| Formula | System | Method | Remark | Shortest distance from the molecule's W to an inhibitor's O [Å] | z-position of the precursor W relative to the top heavy atom of the undisturbed layer [Å] | sum of the Bader net atomic charges over the adsorbed molecule [e] |
|---|---|---|---|---|---|---|
| amorphous Si3N4 with 4.3 NH2 and 4.3 NH per nm² | WCl5 adsorbed on a full inhibitor layer of acetylacetone (enol) (bound by Hacac + NH2* → C5H7O2* + NH3; 3.4 per nm²), 1.16 nm² cell | r2SCAN+rVV10 | one patch of a glass that a learned potential made; the slab has a lower form | 1.98 | 1.6 | -0.19 |